## SrCdCoF6 in P-31c
r2SCAN+U shifted to the HSE06 gap results
ordinary index n$_{o}$ at 589 nm (E ⊥ c): 1.50
index of refraction for c-polarized light (589 nm): 1.48

## La$_{3}$RhTe$_{2}$ in I4/mmm
r2SCAN+rVV10 results
hyperbolic bandwidth: 0.00 eV
average interband dielectric loss factor ε″ over the 800–2500 nm band: 6.6